{"formula": "aluminium nitride (AlN)", "case": "complex formed by C incorporated on the N sublattice and a N vacancy (C_N–V_N), charge +3, spin 1/2, about Cs symmetry, nucleus: Al with 3 N at 1.87 to 1.88 Å and 1 C at 2.08 Å, 2.08 Å from the atom with the most spin, mean of 2 alike", "xc": "hybrid DFT (HSE06)", "quadrupole coupling constant CQ(²⁷Al) [MHz]": 9.30, "ηQ": 0.14, "site spin magnetisation (Voronoi-cell integration) [electrons]": 0.055, "l = 0 projected spin population in the atom's PAW sphere [electrons]": 0.003, "p-orbital spin population in the atom's PAW sphere [electrons]": 0.024, "d-orbital spin population in the atom's PAW sphere [electrons]": 0.011}
{"formula": "alpha-aluminum(III) oxide", "sg": "R-3c, rhombohedral", "case": "complex formed by Si incorporated on the Al sublattice and an O vacancy (Si_Al–V_O), charge -2, spin 1/2, about C1 symmetry, nucleus: Al with 5 O at 1.88 to 2.06 Å, 2.29 Å from the atom with the most spin", "xc": "PBEsol on HSE06 geometries", "quadrupole coupling constant CQ(²⁷Al) [MHz]": -17.2, "site spin magnetisation (Voronoi-cell integration) [electrons]": 0.039}